Simulation summary

Q: What does r2SCAN+rVV10 give for triclinic C12H12CuN2O7S (P-1)?
A: The electron occupation of the 2p subshell per carbon atom is 2.6, the VBM-referenced center of mass of the occupied C 2p partial DOS is -5.32 eV, the electron occupation of the 2p subshell per oxygen atom is 4.8, the VBM-referenced center of mass of the occupied O 2p partial DOS is -4.10 eV, the electron occupation of the 3p subshell per sulfur atom is 1.5 and the VBM-referenced center of mass of the occupied S 3p partial DOS is -7.21 eV.

Task: estimate the DFT (r2SCAN) result for cubic Ag1 Cu4 Gd1 (F-43m).
Answer: electron occupation of the 5d subshell per gadolinium atom 2.7, mean energy of the filled gadolinium 5d states measured from the Fermi level -2.73 eV, electron occupation of the 4f subshell per gadolinium atom 7.1, mean energy of the filled gadolinium 4f states measured from the Fermi level -5.09 eV, electron occupation of the 3d subshell per copper atom 9.7 and mean energy of the filled copper 3d states measured from the Fermi level -3.10 eV

Task: estimate the DFT (r2SCAN) result for tetragonal B1 Mg1 Ni2 Rh1 (P4/mmm).
Answer: electron occupation of the 3d subshell per nickel atom 8.9, mean energy of the filled nickel 3d states measured from the Fermi level -1.77 eV, electron occupation of the 4d subshell per rhodium atom 8.5, mean energy of the filled rhodium 4d states measured from the Fermi level -2.72 eV, electron occupation of the 2p subshell per boron atom 2.7 and mean energy of the filled boron 2p states measured from the Fermi level -4.56 eV

Task: estimate the DFT (r2SCAN) result for tetragonal Co1 Cr1 Ni2 (I-4m2).
Answer: electron occupation of the 3d subshell per chromium atom 5.1, mean energy of the filled chromium 3d states measured from the Fermi level -2.54 eV, electron occupation of the 3d subshell per cobalt atom 7.8, mean energy of the filled cobalt 3d states measured from the Fermi level -2.56 eV, electron occupation of the 3d subshell per nickel atom 8.8 and mean energy of the filled nickel 3d states measured from the Fermi level -2.24 eV

Q: What does DFT (r2SCAN) give for tetragonal Hf1 N1 Nb1 Zr2 (P4/mmm)?
A: The electron occupation of the 2p subshell per nitrogen atom is 4.1 and the mean energy of the filled nitrogen 2p states measured from the Fermi level is -4.82 eV.

Task: estimate the DFT (r2SCAN) result for monoclinic As4 Co2 Hf3 Pd2 (Pm).
Answer: electron occupation of the 4s subshell per arsenic atom 1.5, mean energy of the filled arsenic 4s states measured from the Fermi level -12.22 eV, electron occupation of the 4p subshell per arsenic atom 3.7 and mean energy of the filled arsenic 4p states measured from the Fermi level -4.38 eV

Task: estimate the DFT (r2SCAN) result for monoclinic As1 S2 Sc4 Se1 (P2/m).
Answer: electron occupation of the 4p subshell per selenium atom 4.8, mean energy of the filled selenium 4p states measured from the Fermi level -4.90 eV, electron occupation of the 3p subshell per sulfur atom 4.8 and mean energy of the filled sulfur 3p states measured from the Fermi level -5.63 eV

Task: estimate the DFT (r2SCAN) result for LaPdCuGa2 (P4/nmm).
Answer: electron occupation of the 3d subshell per copper atom 9.7, mean energy of the filled copper 3d states measured from the Fermi level -3.18 eV, electron occupation of the 4s subshell per gallium atom 1.2, mean energy of the filled gallium 4s states measured from the Fermi level -6.41 eV, electron occupation of the 4p subshell per gallium atom 2.2 and mean energy of the filled gallium 4p states measured from the Fermi level -2.48 eV

Q: What does DFT (r2SCAN) give for tetragonal Al1 In2 La1 (P4/mmm)?
A: The electron occupation of the 5p subshell per indium atom is 1.8, the mean energy of the filled indium 5p states measured from the Fermi level is -2.69 eV, the electron occupation of the 3p subshell per aluminum atom is 1.8 and the mean energy of the filled aluminum 3p states measured from the Fermi level is -2.49 eV.

Task: estimate the DFT (r2SCAN) result for monoclinic Ag1 Au6 Si1 Sr2 (C2/m).
Answer: electron occupation of the 4d subshell per silver atom 9.8, mean energy of the filled silver 4d states measured from the Fermi level -4.92 eV, electron occupation of the 5d subshell per gold atom 9.7, mean energy of the filled gold 5d states measured from the Fermi level -4.78 eV, electron occupation of the 3p subshell per silicon atom 3.3 and mean energy of the filled silicon 3p states measured from the Fermi level -4.08 eV

Task: estimate the DFT (r2SCAN) result for Na2PbV2O7 (R32).
Answer: electron occupation of the 6s subshell per lead atom 1.8, VBM-referenced center of mass of the occupied Pb 6s partial DOS -5.12 eV, electron occupation of the 6p subshell per lead atom 0.8, VBM-referenced center of mass of the occupied Pb 6p partial DOS -3.35 eV, electron occupation of the 3d subshell per vanadium atom 3.0 and VBM-referenced center of mass of the occupied V 3d partial DOS -3.33 eV

Q: What does DFT (r2SCAN) give for tetragonal Ag6 As2 Ba1 (P4/mmm)?
A: The electron occupation of the 4p subshell per arsenic atom is 4.3 and the mean energy of the filled arsenic 4p states measured from the Fermi level is -2.71 eV.

Q: What does DFT (r2SCAN) give for LaRhAl4Si2 (P4/mmm)?
A: The electron occupation of the 5d subshell per lanthanum atom is 2.2, the mean energy of the filled lanthanum 5d states measured from the Fermi level is -3.19 eV, the electron occupation of the 4f subshell per lanthanum atom is 0.2, the mean energy of the filled lanthanum 4f states measured from the Fermi level is -1.45 eV, the electron occupation of the 4d subshell per rhodium atom is 8.5 and the mean energy of the filled rhodium 4d states measured from the Fermi level is -3.42 eV.

Task: estimate the r2SCAN+rVV10 result for C16H14N2O4S (P-1).
Answer: electron occupation of the 2p subshell per carbon atom 2.7, VBM-referenced center of mass of the occupied C 2p partial DOS -5.00 eV, electron occupation of the 1s subshell per hydrogen atom 0.7, VBM-referenced center of mass of the occupied H 1s partial DOS -5.88 eV, electron occupation of the 2p subshell per oxygen atom 4.7 and VBM-referenced center of mass of the occupied O 2p partial DOS -3.86 eV

Task: estimate the DFT (r2SCAN) result for hexagonal C2 Sn1 Ta3 (P63/mmc).
Answer: electron occupation of the 2p subshell per carbon atom 3.3 and mean energy of the filled carbon 2p states measured from the Fermi level -5.30 eV

Q: What does DFT (r2SCAN) give for tetragonal Ga2 La3 (P4/mbm)?
A: The electron occupation of the 4p subshell per gallium atom is 2.2 and the mean energy of the filled gallium 4p states measured from the Fermi level is -1.24 eV.

Q: What does DFT (r2SCAN) give for Tl3PO4 (P63)?
A: The electron occupation of the 2p subshell per oxygen atom is 5.0 and the VBM-referenced center of mass of the occupied O 2p partial DOS is -3.20 eV.

Q: What does DFT (r2SCAN) give for tetragonal Al3 Cr4 (I4/mmm)?
A: The electron occupation of the 3d subshell per chromium atom is 5.2, the mean energy of the filled chromium 3d states measured from the Fermi level is -2.37 eV, the electron occupation of the 3p subshell per aluminum atom is 2.3 and the mean energy of the filled aluminum 3p states measured from the Fermi level is -3.91 eV.

Task: estimate the DFT (r2SCAN) result for orthorhombic Ba1 Ge6 (Cmcm).
Answer: electron occupation of the 5p subshell per barium atom 6.0, mean energy of the filled barium 5p states measured from the Fermi level -14.34 eV, electron occupation of the 4s subshell per germanium atom 1.4, mean energy of the filled germanium 4s states measured from the Fermi level -8.87 eV, electron occupation of the 4p subshell per germanium atom 2.8 and mean energy of the filled germanium 4p states measured from the Fermi level -3.80 eV

Q: What does r2SCAN+rVV10 give for triclinic C13H20Br2O5 (P1)?
A: The electron occupation of the 2p subshell per carbon atom is 2.7, the VBM-referenced center of mass of the occupied C 2p partial DOS is -4.84 eV, the electron occupation of the 1s subshell per hydrogen atom is 0.7, the VBM-referenced center of mass of the occupied H 1s partial DOS is -4.82 eV, the electron occupation of the 2p subshell per oxygen atom is 4.5 and the VBM-referenced center of mass of the occupied O 2p partial DOS is -3.42 eV.

Task: estimate the DFT (r2SCAN) result for CrMn2Fe4 (P1).
Answer: electron occupation of the 3d subshell per chromium atom 5.0, mean energy of the filled chromium 3d states measured from the Fermi level -2.96 eV, electron occupation of the 3d subshell per manganese atom 5.8, mean energy of the filled manganese 3d states measured from the Fermi level -2.25 eV, electron occupation of the 3d subshell per iron atom 6.8 and mean energy of the filled iron 3d states measured from the Fermi level -2.43 eV

Q: What does DFT (r2SCAN) give for monoclinic ordered Ba2.5Sr0.5Au2 (C2/m)?
A: The electron occupation of the 5p subshell per barium atom is 6.0, the mean energy of the filled barium 5p states measured from the Fermi level is -14.54 eV, the electron occupation of the 5d subshell per gold atom is 9.9 and the mean energy of the filled gold 5d states measured from the Fermi level is -4.83 eV.

Q: What does DFT (r2SCAN) give for Sc6P2Te3Se (C2/m)?
A: The electron occupation of the 3d subshell per scandium atom is 1.9, the mean energy of the filled scandium 3d states measured from the Fermi level is -2.95 eV, the electron occupation of the 3p subshell per phosphorus atom is 4.1, the mean energy of the filled phosphorus 3p states measured from the Fermi level is -3.69 eV, the electron occupation of the 5s subshell per tellurium atom is 1.7 and the mean energy of the filled tellurium 5s states measured from the Fermi level is -12.38 eV.

Task: estimate the r2SCAN+rVV10 result for C26H38N4NiO4 (P-1).
Answer: electron occupation of the 2p subshell per nitrogen atom 3.3, VBM-referenced center of mass of the occupied N 2p partial DOS -5.21 eV, electron occupation of the 1s subshell per hydrogen atom 0.7, VBM-referenced center of mass of the occupied H 1s partial DOS -6.30 eV, electron occupation of the 3d subshell per nickel atom 8.3 and VBM-referenced center of mass of the occupied Ni 3d partial DOS -1.91 eV